Computed values

Formula, Case, Functional, Remark, Result
α-cristobalite SiO2(101) with 4.9 single silanols per nm², "Ta atom (in C8H24N4Ta; bonded to 4 N, and to O of the surface) of the adsorbed product of the step O-H* + Ta(NMe2)5 → O-Ta(NMe2)4* + HNMe2, coverage 0.61 per nm²", PBEsol ΔSCF on r²SCAN+rVV10 geometries, not checked against measurements; the product may have lower forms; less sure for a transition metal in a compound, core-level Ta 4f7/2 binding-energy shift (relative to Ta bonded to 5 N in gaseous Ta(NMe2)5) 0.88 eV
"bare cubic TaN(100), distorted", "surface Ta atom (bonded to 5 N, and to O of the adsorbate; 0.5 Å below the adsorbate-free surface's top heavy atom) beside reacted H2O (split into OH (on Ta) and H (on N)), coverage 0.65 per nm²", RPBE ΔSCF on r²SCAN+rVV10 geometries, "its lab check passed, but had no case like this; the thin slab distorts; the surface is metastable, as it has a lower form; the slab is probably too thin, so it may be 0.4 eV off; other products may be lower", ΔEB(Ta 4f7/2) relative to the substrate line 0.36 eV
OH-terminated amorphous Ta2O5 (4.7 OH nm⁻²), surface Ta atom (bonded to 5 O; 3.6 Å below the surface's top heavy atom; one of 4 alike), PBEsol ΔSCF on r²SCAN+rVV10 geometries, "its lab check passed, but had no case like this; one small patch, and a learned potential made the glass; the surface is metastable, as it has a lower form; less sure for a transition metal in a compound", ΔEB(Ta 4f7/2) relative to the substrate line -0.11 eV
clean CoSi2(111) surface with Si–Co–Si trilayer termination, "Ta atom (in Cl3Ta; bonded to 3 Cl, and to 4 Si and 3 Co of the surface) of reacted TaCl5 (split into Cl3Ta (on Co and Si), Cl (on Si) and Cl (on Co and Si)), areal coverage of 0.91 per square nanometer", PBEsol ΔSCF on r²SCAN+rVV10 geometries, not checked against measurements; other products may be lower; less sure for a transition metal in a compound, "ΔBE(Ta 4f7/2) vs. Ta bonded to 5 Cl in gas-phase TaCl5, after adding the work function Φ of the adsorbate-free surface -4.87 eV"
uncovered (111) face of iridium, "Ta atom (in Cl4Ta; bonded to 4 Cl, and to 3 Ir of the surface) of the adsorbed product of the step TaCl5 → TaCl4* + Cl*, areal coverage of 0.98 per square nanometer", RPBE ΔSCF on r²SCAN+rVV10 geometries, not checked against measurements; the product may have lower forms; less sure for a transition metal in a compound, "ΔBE(Ta 4f7/2) vs. Ta bonded to 5 Cl in gas-phase TaCl5, after adding the work function Φ of the adsorbate-free surface -3.74 eV"
uncovered (0001) face of ruthenium, "Ta atom (in C8H24N4Ta; bonded to 4 N, and to Ru of the surface) of reacted Ta(NMe2)5 (split into C8H24N4Ta (on Ru) and C2H6N (on Ru)), areal coverage of 0.99 per square nanometer", RPBE ΔSCF on r²SCAN+rVV10 geometries, not checked against measurements; other products may be lower; less sure for a transition metal in a compound, "core-level Ta 4f7/2 binding-energy shift (relative to Ta bonded to 5 N in gaseous Ta(NMe2)5, after adding the adsorbate-free surface's work function) -0.39 eV"
OH-terminated amorphous InGaZnO4 (6.9 OH nm⁻²), "Ta atom (in Cl3HOTa; bonded to O and 3 Cl, and to 2 O of the surface) of the adsorbed product of the step O-TaCl4* + H2O → O-TaCl3(OH)* + HCl (earlier: TaCl5 binds at O-H and loses Cl as HCl), areal coverage of 0.86 per square nanometer", PBEsol ΔSCF on r²SCAN+rVV10 geometries, "not checked against measurements; one small patch, and a learned potential made the glass; the surface is metastable, as it has a lower form; the product may have lower forms; less sure, as electrons probably drifted into a level that the hole pulls down; less sure for a transition metal in a compound", Ta 4f7/2 binding energy shift relative to Ta bonded to 5 Cl in gas-phase TaCl5 -2.15 eV
clean C54-TiSi2(001), "Ta atom (in C8H24N4Ta; bonded to 4 N, and to 2 Si of the surface) of reacted Ta(NMe2)5 (split into C8H24N4Ta (on Si and Ti) and C2H6N (on Ti)), areal coverage of 0.64 per square nanometer", r²SCAN ΔSCF on r²SCAN+rVV10 geometries, "not checked against measurements; the thin slab distorts; the surface is metastable, as it has a lower form; other products may be lower; less sure for a transition metal in a compound", "core-level Ta 4f7/2 binding-energy shift (relative to Ta bonded to 5 N in gaseous Ta(NMe2)5, after adding the adsorbate-free surface's work function) -1.95 eV; initial-state part of the Ta 4f7/2 shift (relative to Ta bonded to 5 N in gaseous Ta(NMe2)5, after adding the adsorbate-free surface's work function) 0.61 eV; final-state (screening) part of the Ta 4f7/2 shift (relative to Ta bonded to 5 N in gaseous Ta(NMe2)5, after adding the adsorbate-free surface's work function) -2.56 eV"
bare α-Al2O3(0001), "Ta atom (bonded to 5 Cl, and to 3 O of the surface) of intact adsorbed TaCl5, coverage 0.73 per nm²", PBEsol ΔSCF on r²SCAN+rVV10 geometries, "not checked against measurements; less sure, as electrons probably drifted into a level that the hole pulls down; less sure for a transition metal in a compound", Ta 4f7/2 binding energy shift relative to Ta bonded to 5 Cl in gas-phase TaCl5 -1.47 eV